Computed values

r2SCAN+rVV10 predicts that a neutral missing Cd atom (VCd) in magnesium cadmium zinc oxide MgCdZn2O4 (I-42m, no. 121) has a change of the net moment by a vacancy of 2 μB. PBEsol predicts that the barium lanthanum copper fluoride Ba3La8CuF32 (Cm, no. 8) has a density of 5.35 g/cm³ and an energy above competing phases of 75 meV/atom.